DFT results

Calculations on a niobium atom occupying a tungsten lattice site in WReO6 [P4/mmm, #123] (1 in every 4 substituted) with AM05 (remark: doubtful: it includes the strain energy of another functional's geometry) yield a substitution energy of -0.7 eV.
Calculations on a tin atom occupying a gallium lattice site in ordered In0.25Ga0.75Sb [P-43m, #215] (1 in every 12 substituted) with DFT (LDA) (remark: doubtful: it includes the strain energy of another functional's geometry) yield a substitution energy of 0.9 eV.
Calculations on Ge substituting for P in zinc-blende GaP [F-43m] (1 in 16) with DFT-PBE yield a substitution energy of 1.6 eV.
Calculations on a zinc atom occupying a gallium lattice site (site 1 of 3) in ordered Ga0.375Al0.625N [Cm, #8] (1 in every 6 substituted) with DFT-PBEsol (remark: doubtful: it includes the strain energy of another functional's geometry) yield a substitution energy of 2.5 eV.
With r2SCAN+rVV10, we obtain for an iodine atom occupying a selenium lattice site in ordered SnS1.25Se0.5Te0.25 [Cm, #8] (1 in every 4 substituted) (remark: doubtful: it includes the strain energy of another functional's geometry) a substitution energy of 0.0 eV.
With DFT-PBE, we obtain for a gallium atom occupying a silicon lattice site in B2 RuSi (1 in every 16 substituted) a substitution energy of 0.4 eV.
Calculations on As substituting for Se (site 1 of 4) in Mo4Se4TeS3 [Cm] (1 in 8) with PBE+D3(BJ) yield a substitution energy of 1.4 eV.
With DFT-PBE, we obtain for Sc substituting for Mg in MgInAlO4 [R3m] (1 in 4) a substitution energy of -0.5 eV.
With PBE+D3(BJ), we obtain for an indium atom occupying an aluminum lattice site (site 3 of 4) in ordered AlP0.75As0.25 [R3m, #160] (1 in every 16 substituted) (remark: doubtful: it includes the strain energy of another functional's geometry) a substitution energy of 0.9 eV.
Calculations on a chlorine atom occupying a sulfur lattice site in Ag2S [Cmcm, #63] (-2.4% biaxial strain in the (001) plane, 1/8 doping) with DFT-PBEsol yield a substitution energy of 1.1 eV.
Calculations on a palladium atom occupying a gold lattice site (next to 4 Au and 8 Pt) in Pt5Au3 [I4/mmm, #139] (1 in every 12 substituted) with RPBE (remark: doubtful: it includes the strain energy of another functional's geometry) yield a substitution energy of -0.3 eV.
Calculations on P substituting for Te in WMoS2Te2 [P-6m2] (1 in 8) with DFT (LDA) (remark: doubtful: it includes the strain energy of another functional's geometry) yield a substitution energy of -0.1 eV.
With DFT-PBEsol, we obtain for a copper atom occupying a magnesium lattice site in MgPd5P [P4/mmm, #123] (1 in every 4 substituted) a substitution energy of 2.0 eV.
Calculations on a gold atom occupying a copper lattice site in CuOsO3 [R-3c, #167] (1 in every 8 substituted) with DFT-PBE yield a substitution energy of 2.5 eV.
Calculations on Cl substituting for Se (site 2 of 4) in Pt5S2Se8 [P-3m1] (1 in 32) with rev-vdW-DF2 (remark: doubtful: it includes the strain energy of another functional's geometry) yield a substitution energy of 0.2 eV.
Calculations on an iron atom occupying a nickel lattice site in ThNi2B2C [I4/mmm, #139] (1 in every 10 substituted) with DFT-r2SCAN yield a substitution energy of 0.8 eV.
With AM05, we obtain for a sulfur atom occupying a carbon lattice site in HfZr2CN2 [P-3m1, #164] (1 in every 4 substituted) (remark: doubtful: it includes the strain energy of another functional's geometry) a substitution energy of 0.3 eV.
With SCAN, we obtain for a bismuth atom occupying a palladium lattice site in K2PdCl4 [P4/mmm, #123] (1 in every 4 substituted) (remark: doubtful: it includes the strain energy of another functional's geometry) a substitution energy of 0.3 eV.
Calculations on Na substituting for Sr in Sr2TiNbO6 [I4/m] (1 in 6) with DFT-PBEsol yield a substitution energy of 1.9 eV.
Calculations on a carbon atom occupying a nitrogen lattice site in CaGaN [P4/nmm, #129] (1 in every 8 substituted) with DFT-PBEsol yield a substitution energy of 3.5 eV.
Calculations on a tungsten atom occupying a zirconium lattice site in ordered Zr0.25Ti0.75Si [Pm, #6] (1 in every 4 substituted) with DFT (LDA) yield a substitution energy of 1.7 eV.
With rSCAN, we obtain for I substituting for Te in PtTe2 [P-3m1] (1 in 18) (remark: doubtful: it includes the strain energy of another functional's geometry) a substitution energy of 0.5 eV.
Calculations on a gallium atom occupying a zinc lattice site in Zn3Al2S6 [R3, #146] (1 in every 9 substituted) with SevenNet-l3i5 (machine-learned potential) yield a substitution energy of 0.6 eV.
Calculations on an indium atom occupying an yttrium lattice site in β-Y2Si2O7 [C2/m, #12] (1 in every 8 substituted) with DFT (LDA) (remark: doubtful: it includes the strain energy of another functional's geometry) yield a substitution energy of 5.6 eV.